{"compound": "Sc₃MoHf₃N₈", "space_group": "R3̄m, rhombohedral", "method": "r2SCAN meta-GGA", "calculated energy gap [eV]": 0.0}
{"compound": "C₆Cl₃F₃", "space_group": "C2/c, monoclinic", "method": "r²SCAN+D3(BJ)", "average volume per atom [Å³ per atom]": 15}
{"compound": "HfNbCSn", "space_group": "P-3m1", "method": "WC", "electronic DOS in a window of about ±0.2 eV centered on the Fermi energy [states/eV per atom]": 0.357}
{"compound": "AlB2-type HfB₂", "space_group": "P6/mmm, hexagonal", "system": "uniaxially strained by +3% along [11̄00]", "method": "DFT-LDA", "electronic DOS in a window of about ±0.2 eV centered on the Fermi energy [states/eV per atom]": 0.109}